Simulation summary

According to r²SCAN, PtRbCsH2 [#160] (remark: without LO-TO splitting) has a maximum zone-center phonon frequency (no LO-TO splitting) of 2035 1/cm. At the PET-OMat-S (machine-learned potential) level, PdAu2InSb2 [P-4m2] (remark: without LO-TO splitting) shows a maximum zone-center phonon frequency (no LO-TO splitting) of 151 1/cm. At the r²SCAN level, VAg2PO6 [#12] (at 6 GPa) (remark: without LO-TO splitting) shows a maximum zone-center phonon frequency (no LO-TO splitting) of 1096 1/cm. At the GGA-PBEsol level, NaKCsSb [#164] (-3% uniaxial strain along [11-20]) (remark: without LO-TO splitting) shows a maximum zone-center phonon frequency (no LO-TO splitting) of 160 1/cm.